According to LDA, LiAg3 [Cmmm] (on the lattice of AuAg3) has an average nearest-neighbor distance of 2.840 angstrom and an average nearest-neighbor distance at the 12-coordinate Li site of 2.841 angstrom.